r2SCAN meta-GGA predicts that the (0001) surface of Rh4Ni in R-3m (10.7 Å film) (remark: doubtful) has an E_surf of 2.32 J/m².
HSE06 hybrid DFT predicts that the hexagonal Ca3SeC3 (11-20) surface in P-6m2 (8.1 Å thick layer) has an E_surf of 0.75 J/m².
HISS gives the hexagonal Hf4InGaN2 (11-20) surface in P-6m2 (8.0 Å thick layer) (remark: doubtful: it includes the strain energy of another functional's geometry) an E_surf of 2.01 J/m².
HSE06 hybrid DFT gives the (110) surface of Ag4Si in P-421c (7.7 Å film) (remark: doubtful: it includes the strain energy of another functional's geometry) an E_surf of 0.87 J/m².
r2SCAN meta-GGA gives the tetragonal Ti2CO (110) surface in I4_1/amd (4.5 Å thick layer) an E_surf of 2.99 J/m².
PET-OMat-S (machine-learned potential) predicts that the tetragonal Ag3Al5 (110) surface in P4/mmm (4.0 Å thick layer) has an E_surf of 0.92 J/m².
HISS gives the σ-nickel diphosphate (010) surface in P2_1/c (14.7 Å thick layer) (remark: not the ground state; doubtful: it includes the strain energy of another functional's geometry) an E_surf of 0.65 J/m².
r2SCAN+SOC gives the trigonal Nb3V4Sn2 (11-20) surface in P-3m1 (4.5 Å thick layer) (remark: doubtful: it includes the strain energy of another functional's geometry) an E_surf of 1.89 J/m².
HISS predicts that the tetragonal NbRhAu (110) surface in I4mm (4.7 Å thick layer) (remark: doubtful: it includes the strain energy of another functional's geometry) has an E_surf of 1.68 J/m².
rMS-RPBEl gives the tetragonal TaAu (101) surface in P4/mmm (11.8 Å thick layer) an E_surf of 1.77 J/m².
r2SCAN+rVV10 predicts that the monoclinic V4Cr3 (010) surface in Cm (5.8 Å thick layer) has an E_surf of 3.67 J/m².
HSE06 hybrid DFT predicts that the (110) surface of VPd in Pnma (7.9 Å film) (remark: doubtful: it includes the strain energy of another functional's geometry) has an E_surf of 1.86 J/m².
PBEsol+D3(BJ) gives the triclinic SrCl4 (100) surface in P-1 (5.1 Å thick layer) (remark: doubtful: it includes the strain energy of another functional's geometry) an E_surf of 0.25 J/m².
N12-SX gives the (10-10) surface of MgCd2Se3 in P-3m1 (10.3 Å film) (remark: doubtful: it includes the strain energy of another functional's geometry) an E_surf of 0.59 J/m².
DFT (PBEsol) gives the monoclinic Ca5MgS6 (010) surface in C2/m (11.8 Å thick layer) an E_surf of 0.97 J/m².
PET-OMat-S (machine-learned potential) predicts that the orthorhombic Sr5Ca (010) surface in Pmmn (12.5 Å thick layer) has an E_surf of 0.34 J/m².
PET-OMat-S (machine-learned potential) gives the tetragonal MoRu2Al (110) surface in P4/mmm (8.4 Å thick layer) an E_surf of 2.47 J/m².
r2SCAN meta-GGA gives the rhombohedral Ba2AgCu (11-20) surface in R3m (6.9 Å thick layer) an E_surf of 0.52 J/m².
MACE-MPA-0 (machine-learned potential) predicts that the tetragonal CaMn4Ge6 (001) surface in I-42m (4.4 Å thick layer) has an E_surf of 1.17 J/m².
DFT (PBEsol) gives the orthorhombic Cs2SnBrI3 (100) surface in Immm (5.8 Å thick layer) (remark: doubtful: the k-mesh, or the interpolation on it, may be too coarse) an E_surf of 0.07 J/m².
HSE03 gives the (100) surface of Pd4Au5 in I4/mmm (17.0 Å film) (remark: doubtful: it includes the strain energy of another functional's geometry) an E_surf of 1.37 J/m².
EAM (force field) gives the orthorhombic Co2PtNi3 (010) surface in Amm2 (7.7 Å thick layer) an E_surf of 2.38 J/m².
r2SCAN+D3(BJ) gives the tetragonal Ca2AsH (100) surface in P4/nmm (4.4 Å thick layer) an E_surf of 0.68 J/m².
r2SCAN meta-GGA gives the orthorhombic ordered Cs0.2Rb0.8Br (001) surface in Immm (12.2 Å thick layer) an E_surf of 0.22 J/m².
MACE-MPA-0 (machine-learned potential) gives the tetragonal Nb6VPd (100) surface in I4/mmm (6.9 Å thick layer) an E_surf of 1.97 J/m².
r2SCAN+D3(BJ) gives the (010) face of monoclinic ScO2 (scandium dioxide) in C2/m (8.4 Å thick layer) an E_surf of 1.81 J/m².
SOGGA predicts that the (10-10) surface of Sc2Se in P63/mmc (9.2 Å film) (remark: doubtful: it includes the strain energy of another functional's geometry) has an E_surf of 1.27 J/m².
PET-OMAD-S (machine-learned potential) gives the monoclinic MgSn5Te6 (010) surface in C2/m (6.6 Å thick layer) an E_surf of 0.50 J/m².
r2SCAN meta-GGA gives the monoclinic CoCu4Al5 (100) surface in C2/m (10.0 Å thick layer) an E_surf of 1.80 J/m².
DFT (PBEsol) gives the trigonal CoPt2Ni3 (11-20) surface in P3m1 (3.9 Å thick layer) an E_surf of 2.42 J/m².
rev-vdW-DF2 predicts that the (110) surface of BaSiF6 in Fm-3m (6.0 Å film) has an E_surf of 0.49 J/m².
HSE06 hybrid DFT gives the tetragonal Mg2CdZnSe4 (100) surface in I-42m (11.8 Å thick layer) an E_surf of 1.06 J/m².